Calculations on a Si atom (bonded to 4 Si at 2.33 to 2.36 Å; 2.6 Å from the defect's centre; 7.9 Å into the Si from the other interface) at interstitial H (charge -1; 8.5 Å into the Si from the interface) in a stack of SiO2 film on the Si(111) substrate with r2SCAN ΔSCF on HSE06 geometries (remark: atoms' shifts narrowly missed their lab check; one small model of the interface; the frozen core made Si's shifts 12% too large in test molecules) yield a binding-energy shift of the Si 2p photoemission line from its mean position in the defect-free Si interior of -0.55 eV. Calculations on a scandium–silicon defect pair (Sc_Al–Si_Al) in aluminium nitride (charge +1, atom: Si with 4 N at 1.75 to 1.78 Å, part of the defect) with PBEsol ΔSCF on r2SCAN geometries (remark: such values missed their lab check; the frozen core may make Si's shifts 10 to 20% too large) yield a Si 2p core-level shift with respect to Si_Al in the +1 charge state of -0.12 eV. Calculations on a Si atom (bonded to 1 H at 1.65 Å, 3 Si at 2.32 to 2.34 Å and 1 Ge at 2.58 Å; bonded to the added H; 6.6 Å into the Si0.5Ge0.5 from the interface) at interstitial H (charge -1; 7.5 Å into the Si0.5Ge0.5 from the interface) in a stack of pseudomorphic Si0.5Ge0.5 on Si(001) with PBEsol ΔSCF on HSE06 geometries (remark: atoms' shifts narrowly missed their lab check; one small model of the interface; the frozen core made Si's shifts 12% too large in test molecules) yield a Si 2p CLS vs. the same atom with the defect absent of -0.39 eV, an initial-state component of the Si 2p CLS vs. the same atom in the defect-free cell of -0.43 eV and a final-state contribution to the Si 2p core-level shift relative to the same atom without the defect of 0.04 eV. Calculations on a Si atom (bonded to 2 O at 1.57 to 1.60 Å, 1 H at 1.64 Å and 1 N at 1.66 Å; 3.0 Å from the defect's centre; 1.4 Å into the amorphous SiO2 from the interface at the Si face (0001) of 4H-SiC) at an O vacancy (charge +1; spin moment 1 μB; 2.0 Å into the amorphous SiO2 from the interface at the Si face (0001) of 4H-SiC) in a stack of 4H-SiC substrate with its polar faces covered by nitrided SiO2 with r2SCAN ΔSCF on HSE06 geometries (remark: atoms' shifts narrowly missed their lab check; one small model of the interface; the mean of any spin-split line; atoms move off their sites; the carrier is trapped on other atoms nearby; the frozen core made Si's shifts 12% too large in test molecules) yield a Si 2p CLS vs. the same atom with the defect absent of 0.55 eV. With r2SCAN ΔSCF on HSE06 geometries, we obtain for a Si atom (bonded to 4 N at 1.69 to 2.03 Å; 2.9 Å from the defect's centre; 5.2 Å into the amorphous Si3N4 from the other interface) at an N vacancy (charge +1; 5.8 Å into the amorphous Si3N4 from the interface) in a stack of SiO2/Si3N4 (remark: atoms' shifts narrowly missed their lab check; one small model of the interface; atoms move off their sites; a lower structure may be missing; the frozen core made Si's shifts 12% too large in test molecules) a Si 2p CLS vs. the same atom with the defect absent of 0.58 eV. With r2SCAN ΔSCF, we obtain for B on C's site next to Si on C's site in 4H-SiC [P63mc] (4H polytype, charge -1, on the C site with 4 Si at 1.89 Å, atom: Si with 4 Si at 2.14 to 2.15 Å, part of the defect) (remark: such values missed their lab check; the frozen core may make Si's shifts 10 to 20% too large) a Si 2p core-level shift with respect to the site-averaged pristine bulk value of -3.61 eV, an initial-state Si 2p binding-energy shift with respect to the Si site average in the pristine crystal of -3.27 eV and a core-hole screening component of the Si 2p XPS chemical shift with respect to the mean over silicon sites in the defect-free crystal of -0.34 eV. Calculations on an added Si atom (bonded to 9 Ru at 2.48 to 2.82 Å; in the electrode's outer plane) at Si on Ru's site (in the electrode's outer plane) in a stack of a-SiO2 between two Ru(0001) contacts (1.1 extra O/nm²) with PBEsol ΔSCF on r2SCAN geometries (remark: atoms' shifts narrowly missed their lab check; one small model of the interface; the shift's zero is unsure by a few tenths of an eV; the frozen core made Si's shifts 12% too large in test molecules) yield a Si 2p binding energy shift with respect to the average in defect-free amorphous SiO2 at 3–5.5 Å from the metal of -3.52 eV, an initial-state component of the Si 2p CLS vs. the mean line in defect-free a-SiO2 at 3–5.5 Å from the metal of -0.96 eV and a final-state contribution to the Si 2p core-level shift relative to the average line 3 to 5.5 Å from the metal in defect-free amorphous SiO2 of -2.56 eV. Calculations on a Si atom (bonded to 1 H at 1.44 Å and 3 O at 1.58 to 1.63 Å; bonded to the added H; 1.9 Å into the amorphous SiO2 from the interface) at an N vacancy with added 2 H (charge +1; 0.3 Å into the amorphous SiO2 from the interface) in a stack of SiO2/GaN(1-100) with r2SCAN ΔSCF on HSE06 geometries (remark: atoms' shifts narrowly missed their lab check; one small model of the interface; atoms move off their sites; a lower structure may be missing; the frozen core made Si's shifts 12% too large in test molecules) yield a Si 2p CLS vs. the same atom with the defect absent of 0.40 eV. With r2SCAN ΔSCF on HSE06 geometries, we obtain for a Si atom (bonded to 3 O at 1.53 to 1.55 Å; 2.0 Å from the defect's centre; 3.5 Å into the amorphous SiO2 from the interface) at an O vacancy (charge +2; 3.1 Å into the amorphous SiO2 from the interface) in a stack of amorphous SiO2 capped with amorphous Hf0.5Zr0.5O2 (remark: atoms' shifts narrowly missed their lab check; one small model of the interface; includes a wider rearrangement of the stack; a final state kept from drawing electrons into an empty level; the frozen core made Si's shifts 12% too large in test molecules) a Si 2p XPS peak shift toward higher binding energy from the average position inside the amorphous SiO2 before the defect is introduced of 2.14 eV. With HSE06 ΔSCF, we obtain for a Si atom (bonded to 1 O at 1.68 Å, 2 Si at 2.39 to 2.48 Å and 1 Ge at 2.47 Å; 1.3 Å from the defect's centre; 0.3 Å into the Si0.5Ge0.5 from the Si0.5Ge0.5/SiO2 interface at the channel's upper face) at an O vacancy (charge 0; 0.1 Å into the amorphous SiO2 from the Si0.5Ge0.5/SiO2 interface at the channel's upper face) in a stack of HfO2/SiO2 on Si0.5Ge0.5(001) pseudomorphically strained to Si (remark: atoms' shifts narrowly missed their lab check; one small model of the interface; the alloy is an ordered stand-in; the frozen core made Si's shifts 12% too large in test molecules) a Si 2p CLS vs. the same atom with the defect absent of -0.67 eV. With HSE06 ΔSCF, we obtain for a Si atom (bonded to 3 O at 1.62 to 1.64 Å and 1 Si at 2.42 Å; 1.4 Å from the defect's centre; 6.1 Å into the amorphous SiO2 from the interface) at an O vacancy (charge 0; 6.2 Å into the amorphous SiO2 from the interface) in a stack of monoclinic HfO2(001)/amorphous SiO2 stack (remark: atoms' shifts narrowly missed their lab check; one small model of the interface; the frozen core made Si's shifts 12% too large in test molecules) a Si 2p XPS peak shift toward higher binding energy from the average position inside the amorphous SiO2 before the defect is introduced of -0.80 eV. Calculations on a Si atom (bonded to 3 Si at 2.34 to 2.43 Å; 2.1 Å from the defect's centre; 7.6 Å into the Si0.75Ge0.25 from the other interface) at a Si vacancy (charge -2; 7.6 Å into the Si0.75Ge0.25 from the interface) in a stack of pseudomorphic Si0.75Ge0.25 on Si(001) with PBEsol ΔSCF on HSE06 geometries (remark: atoms' shifts narrowly missed their lab check; one small model of the interface; the frozen core made Si's shifts 12% too large in test molecules) yield a Si 2p CLS vs. the same atom with the defect absent of -0.74 eV, an initial-state component of the Si 2p CLS vs. the same atom in the defect-free cell of -0.54 eV and a final-state contribution to the Si 2p core-level shift relative to the same atom without the defect of -0.20 eV. With HSE06 ΔSCF on HSE06+D3(BJ) geometries, we obtain for a Si atom (bonded to 3 O at 1.61 to 1.65 Å and 1 Si at 2.43 Å; 1.4 Å from the defect's centre; 7.1 Å into the amorphous SiO2 from the other interface) at an O vacancy (charge 0; 7.6 Å into the amorphous SiO2 from the interface) in a stack of a-SiO2/ML-MoS2 (remark: atoms' shifts narrowly missed their lab check; one small model of the interface; the frozen core made Si's shifts 12% too large in test molecules) a Si 2p CLS vs. the same atom with the defect absent of -0.69 eV. Calculations on a Si atom (bonded to 1 H at 1.60 Å, 2 O at 1.67 to 1.75 Å and 2 Si at 2.32 to 2.38 Å; bonded to the added H; 0.5 Å into the Si from the Si/SiO2 interface at the channel's upper face) at interstitial H (charge -1; 0.9 Å into the Si from the Si/SiO2 interface at the channel's upper face) in a stack of HfO2/SiO2 on Si(001) with PBEsol ΔSCF on HSE06 geometries (remark: atoms' shifts narrowly missed their lab check; one small model of the interface; the frozen core made Si's shifts 12% too large in test molecules) yield a binding-energy shift of the Si 2p photoemission line from its mean position in the defect-free Si interior of 0.59 eV, a ΔE_init(Si 2p) relative to the mean binding energy inside the defect-free Si of 0.04 eV and a final-state relaxation part of the Si 2p chemical shift vs. the average line inside defect-free silicon of 0.55 eV. Calculations on a Si atom (bonded to 1 O at 1.64 Å, 1 P at 2.33 Å and 2 Si at 2.33 to 2.35 Å; bonded to the added P; 0.7 Å into the Si0.75Ge0.25 from the Si0.75Ge0.25/SiO2 interface at the channel's lower face) at a Si dangling bond (backed by two Ge and one Si) with P in place of the Si (charge 0; 0.5 Å into the Si0.75Ge0.25 from the Si0.75Ge0.25/SiO2 interface at the channel's lower face) in a stack of HfO2/SiO2 on Si0.75Ge0.25(001) strained to Si with r2SCAN ΔSCF on HSE06 geometries (remark: atoms' shifts narrowly missed their lab check; one small model of the interface; the alloy is an ordered stand-in; the frozen core made Si's shifts 12% too large in test molecules) yield a Si 2p CLS vs. the same atom with the defect absent of 0.17 eV. With HSE06 ΔSCF on r2SCAN geometries, we obtain for an oxygen–silicon defect pair (O_P–Si_In) in indium monophosphide (charge 0, atom: Si with 1 O at 1.62 Å and 3 P at 2.28 to 2.37 Å, part of the defect) (remark: such values missed their lab check; one k-point can split like atoms by about 0.3 eV; the frozen core may make Si's shifts 10 to 20% too large) a Si 2p core-level shift with respect to Si_In in the +1 charge state of -0.26 eV. With PBEsol ΔSCF on HSE06 geometries, we obtain for a Si atom (bonded to 3 O at 1.64 Å and 1 Si at 2.50 Å; 1.3 Å from the defect's centre; 1.9 Å into the amorphous SiO2 from the interface) at an O vacancy (charge 0; 2.9 Å into the amorphous SiO2 from the interface) in a stack of amorphous Al2O3 on amorphous SiO2 (remark: atoms' shifts narrowly missed their lab check; one small model of the interface; the frozen core made Si's shifts 12% too large in test molecules) a Si 2p XPS peak shift toward higher binding energy from the average position inside the amorphous SiO2 before the defect is introduced of -0.99 eV, a Si 2p ΔBE (initial-state part, ref. mean BE inside a-SiO2 without the defect) of -0.34 eV and a Si 2p CLS, screening part (ref. mean line inside defect-free a-SiO2) of -0.65 eV. With HSE06 ΔSCF, we obtain for a Si atom (bonded to 2 O at 1.62 to 1.64 Å, 1 F at 1.67 Å and 1 N at 1.73 Å; bonded to the added F; 1.8 Å into the amorphous Si4O5N2 from the interface) at an O vacancy with added F (charge +1; 0.3 Å into the amorphous Si4O5N2 from the interface) in a stack of Si4O5N2 film on the Si(001) substrate (remark: atoms' shifts narrowly missed their lab check; one small model of the interface; the frozen core made Si's shifts 12% too large in test molecules) a Si 2p CLS vs. the same atom with the defect absent of 1.36 eV. Calculations on a Si atom (bonded to 1 H at 1.46 Å and 3 O at 1.62 to 1.64 Å; bonded to the added H; 2.0 Å into the amorphous SiO2 from the interface) at interstitial H (charge 0; spin moment 1 μB; 1.8 Å into the amorphous SiO2 from the interface) in a stack of SiO2 on Si0.5Ge0.5(001) biaxially strained to the Si lattice constant with r2SCAN ΔSCF on HSE06 geometries (remark: atoms' shifts narrowly missed their lab check; one small model of the interface; the alloy is an ordered stand-in; the mean of any spin-split line; the frozen core made Si's shifts 12% too large in test molecules; includes this model's interface dipole) yield a ΔEB(Si 2p) with respect to the mean EB inside the Si0.5Ge0.5 without the defect of 3.31 eV. With HSE06 ΔSCF, we obtain for a Si atom (bonded to 4 O at 1.60 to 1.68 Å; 3.9 Å from the defect's centre; 2.6 Å into the amorphous SiO2 from the SiO2/Hf0.5Zr0.5O2 interface nearest the channel's lower face) at interstitial H (charge +1; 2.8 Å into the amorphous SiO2 from the SiO2/Hf0.5Zr0.5O2 interface nearest the channel's lower face) in a stack of Hf0.5Zr0.5O2-on-SiO2 dielectric stack on the (001) surface of silicon (remark: atoms' shifts narrowly missed their lab check; one small model of the interface; the frozen core made Si's shifts 12% too large in test molecules) a Si 2p CLS vs. the same atom with the defect absent of 0.27 eV. With PBEsol ΔSCF on HSE06 geometries, we obtain for a Si atom (bonded to 4 Si at 2.41 to 2.54 Å; 0.8 Å from the defect's centre; 4.0 Å into the Si from the interface) at a Si vacancy (charge -1; spin moment 1 μB; 4.6 Å into the Si from the interface) in a stack of HfO2 film on the Si(001) substrate (remark: atoms' shifts narrowly missed their lab check; one small model of the interface; the mean of any spin-split line; atoms move off their sites; the frozen core made Si's shifts 12% too large in test molecules) a Si 2p CLS vs. the same atom with the defect absent of 0.37 eV. Calculations on a Si atom (bonded to 4 O at 1.61 to 1.63 Å; 5.2 Å from the defect's centre; 1.4 Å into the amorphous SiO2 from the interface) at interstitial H (charge 0; spin moment 1 μB; 0.9 Å into the amorphous SiO2 from the interface) in a stack of SiO2 on Si0.75Ge0.25(001) biaxially strained to the Si lattice constant with r2SCAN ΔSCF on HSE06 geometries (remark: atoms' shifts narrowly missed their lab check; one small model of the interface; the alloy is an ordered stand-in; the mean of any spin-split line; the frozen core made Si's shifts 12% too large in test molecules) yield a Si 2p CLS vs. the same atom with the defect absent of -0.03 eV. With HSE06 ΔSCF, we obtain for a Si atom (bonded to 1 O at 1.61 Å and 2 N at 1.65 to 1.70 Å; 2.6 Å from the defect's centre; 0.6 Å into the amorphous Si2N2O from the interface) at an O vacancy (charge +2; 2.8 Å into the amorphous Si2N2O from the interface) in a stack of Si2N2O on Si(001) (remark: atoms' shifts narrowly missed their lab check; one small model of the interface; the frozen core made Si's shifts 12% too large in test molecules; includes this model's interface dipole) a binding-energy shift of the Si 2p photoemission line from its mean position in the defect-free Si interior of 3.01 eV. With r2SCAN ΔSCF, we obtain for Li on Ga's site next to Si on Ga's site in beta-Ga2O3 [C2/m] (charge -1, on the Ga site with 4 O at 1.84 to 1.87 Å and the Ga site with 6 O at 1.94 to 2.07 Å, atom: Si with 4 O at 1.61 to 1.68 Å, part of the defect) (remark: such values missed their lab check; the frozen core may make Si's shifts 10 to 20% too large) a Si 2p core-level shift with respect to Si_Ga in the +1 charge state of -0.83 eV, a Si 2p BE shift due to initial-state effects, relative to the Si-on-Ga defect at q = +1 of -0.85 eV and a final-state component of the Si 2p CLS (vs. Si_Ga with q = +1) of 0.02 eV. Calculations on a platinum–antimony defect pair (Pt_Si–Sb_Si) in elemental silicon (charge +1, atom: Si with 1 Pt at 2.34 Å and 3 Si at 2.35 to 2.38 Å, 2.3 Å from the defect) with HSE06 ΔSCF on r2SCAN geometries (remark: such values missed their lab check; one k-point can split like atoms by about 0.3 eV; the frozen core may make Si's shifts 10 to 20% too large) yield a Si 2p binding energy shift with respect to the pristine bulk of 0.58 eV. Calculations on a Si atom (bonded to 3 N at 1.76 to 1.85 Å and 1 Si at 2.58 Å; 1.7 Å from the defect's centre; 4.5 Å into the amorphous Si3N4 from the interface at the Ga face (0001) of GaN) at an N vacancy (charge -1; 3.4 Å into the amorphous Si3N4 from the interface at the Ga face (0001) of GaN) in a stack of Si3N4/GaN system (polar GaN orientations) with r2SCAN ΔSCF on HSE06 geometries (remark: atoms' shifts narrowly missed their lab check; one small model of the interface; the frozen core made Si's shifts 12% too large in test molecules) yield a Si 2p XPS peak shift toward higher binding energy from the average position inside the amorphous Si3N4 before the defect is introduced of -1.91 eV. With HSE06 ΔSCF, we obtain for a Si atom (bonded to 1 F at 1.58 Å and 3 O at 1.62 to 1.64 Å; bonded to the added F; 0.9 Å into the amorphous SiO2 from the interface) at an O vacancy with added 2 F (charge 0; at the interface) in a stack of atomistic model 2 of the all-amorphous SiO2-on-InGaZnO4 stack (remark: atoms' shifts narrowly missed their lab check; one small model of the interface; the frozen core made Si's shifts 12% too large in test molecules) a Si 2p XPS peak shift toward higher binding energy from the average position inside the amorphous SiO2 before the defect is introduced of 0.41 eV. Calculations on a Si atom (bonded to 3 N at 1.64 to 1.69 Å; 2.1 Å from the defect's centre; 1.8 Å into the amorphous Si3N4 from the interface at the metal face (0001) of Al0.25Ga0.75N) at an N vacancy (charge +3; 1.2 Å into the amorphous Si3N4 from the interface at the metal face (0001) of Al0.25Ga0.75N) in a stack of Si3N4/Al0.25Ga0.75N system (polar Al0.25Ga0.75N orientations) with r2SCAN ΔSCF on HSE06 geometries (remark: atoms' shifts narrowly missed their lab check; one small model of the interface; a final state kept from drawing electrons into an empty level; the frozen core made Si's shifts 12% too large in test molecules) yield a Si 2p XPS peak shift toward higher binding energy from the average position inside the amorphous Si3N4 before the defect is introduced of 1.35 eV. With r2SCAN ΔSCF on HSE06 geometries, we obtain for a Si atom (bonded to 4 O at 1.59 to 1.71 Å; 2.1 Å from the defect's centre; 1.6 Å into the amorphous SiO2 from the interface) at an O vacancy (charge +2; 0.3 Å into the amorphous ZrO2 from the interface) in a stack of amorphous SiO2 capped with amorphous ZrO2 (remark: atoms' shifts narrowly missed their lab check; one small model of the interface; includes a wider rearrangement of the stack; atoms move off their sites; the frozen core made Si's shifts 12% too large in test molecules) a Si 2p CLS vs. the same atom with the defect absent of 1.79 eV. With PBEsol ΔSCF on r2SCAN geometries, we obtain for a nitrogen–silicon defect pair (N_O–Si_Hf) in ordered Hf0.5Zr0.5O2 [#7] (polar orthorhombic phase, Hf and Zr in alternate (001) planes, charge +3, on the O site with 2 Hf at 2.04 to 2.13 Å and 1 Zr at 2.17 Å, atom: Si with 4 O at 1.69 to 1.80 Å and 1 N at 1.81 Å, part of the defect) (remark: such values missed their lab check; the frozen core may make Si's shifts 10 to 20% too large) a Si 2p core-level shift with respect to Si_Hf in the 0 charge state of 0.22 eV.